crystal	system	theory	remark	D_0 [eV]
gas-phase dissociation SiF(NMe2) → Si(NMe2) + F	-	r2SCAN-D4//ωB97X-D3(BJ)	not checked against measurements	6.21
gas-phase dissociation Ru(allyl)2(CO) → Ru(allyl)2 + CO	-	r2SCAN-D4//ωB97X-D3(BJ)	not checked against measurements; a ground state's spin is unsure	2.23
dissociation of gaseous GaO(OH) into GaO and OH	-	PBE0-D3(BJ)//ωB97X-D3(BJ)	not checked against measurements	3.60
gas-phase dissociation SiMe3(O2CH) → SiMe2(O2CH) + CH3	-	B2GP-PLYP-D3(BJ)//ωB97X-D3(BJ)	not checked against measurements	3.91
dissociation of gaseous GeCl$_{3}$(NC$_{4}$H$_{8}$) into GeCl$_{3}$ and NC$_{4}$H$_{8}$	ligand: pyrrolidino	r2SCAN-D4//ωB97X-D3(BJ)	not checked against measurements	2.72
the gas-phase dissociation LaBr3 → LaBr2 + Br	-	CCSD(T)//ωB97X-D3(BJ)	not checked against measurements	4.65
the gas-phase dissociation BMe(OH) → BMe + OH	-	B2GP-PLYP-D3(BJ)//ωB97X-D3(BJ)	not checked against measurements	5.24
the gas-phase dissociation ZrCl3(dmp) → ZrCl2(dmp) + Cl	dmp: 3-dimethylaminopropyl	B2GP-PLYP-D3(BJ)//ωB97X-D3(BJ)	not checked against measurements	4.99